Simulation summary

crystal & space group & case & method & remark & result \\
\hline
Se4 Tl4 Zr1 & C2/m & - & TM & doubtful: it includes the strain energy of another functional's geometry & formation energy -0.7 eV per atom \\
Hf2PtSe3Te3 & - & sheet & HSE06 & - & calculated widest gap near the Fermi level 0.906 eV; calculated gap between filled and empty levels 0.906 eV \\